Simulation summary

With GGA-PBEsol, we obtain for InCoGe (P4/nmm, no. 129) a density of states within about 0.2 eV of the Fermi level of 0.423 states/eV per atom, a spin polarisation near the Fermi level of 6.61 %, a largest spin moment on one atom of 0.603 μB, a magnetocrystalline anisotropy (positive for an easy axis) of 0.041 meV/atom, a magnetocrystalline anisotropy per volume (positive for an easy axis) of 0.401 MJ/m³ and an orbital moment of the most magnetic element of 0.044 μB. With r2SCAN-L, we obtain for TaSb (P2_13, no. 198) a density of states within about 0.2 eV of the Fermi level of 0.734 states/eV per atom. Calculations on Al2NbW3N2 (P3m1, no. 156) (at the lattice parameters of Ti3NbAl2N2) with LDA yield a density of states within about 0.2 eV of the Fermi level of 0.809 states/eV per atom. With r²SCAN, we obtain for Mo2NiSi2 (C2/m, no. 12) (+1% uniaxial deformation along [001]) a density of states within about 0.2 eV of the Fermi level of 0.431 states/eV per atom, an energy relative to the unstrained cell of 0.786 meV/atom and a uniaxial stress, positive in tension of 2.080 GPa.